Computed values

With r2SCAN meta-GGA, we obtain for Ba2SrPbHf4O12 (I4/mmm) (-2.4% uniaxial strain along [100], other dimensions held) an energy relative to the unstrained cell of 8.748 meV/atom and a uniaxial stress, positive in tension of -8.164 GPa.
Calculations on WNbS2Se2 (P3m1) (+2.4% biaxial strain in the (0001) plane) with r2SCAN meta-GGA yield a density of states within about 0.2 eV of the Fermi level of 0.479 states/eV per atom.
With SevenNet-l3i5 (machine-learned potential), we obtain for In2AgCuCl8 (P-4) (remark: doubtful: it relaxed to a cell whose proportions differ from the given one's by over 8%) an elastic constant C44 of 2.69 GPa.
Calculations on Fe3CoPt3Ni5 (Pmm2) with PET-OMat-S (machine-learned potential) (remark: without LO-TO splitting) yield a highest zone-center phonon frequency of 250 cm⁻¹.
With PBE+rVV10L, we obtain for MnSe (manganese selenide) (P63/mmc) (remark: not the ground state) a net magnetic moment of 2.10 μB per atom.
With r2SCAN meta-GGA, we obtain for Si3GeSn2 (Imm2) (-0.8% uniaxial strain along [001]) a density of states within about 0.2 eV of the Fermi level of 0.037 states/eV per atom.
Calculations on Pd5CoSi2Ge (Amm2) (-1% uniaxial strain along [100]) with DFT (PBEsol) yield a calculated band gap of 0.00 eV.
With DFT-LDA, we obtain for monoclinic nickel diphosphide (C2/c) (-1.6% biaxial strain in the (100) plane) a calculated smallest direct gap of 0.297 eV. As measured, unstrained NiP2 (C2/c) has an optical gap of 0.73 eV (298 K).